Within r²SCAN+rVV10, K₄InBr₄Cl in I4/m, no. 87 is found to have a shear modulus of 8 GPa and a modulus of elasticity of 22 GPa.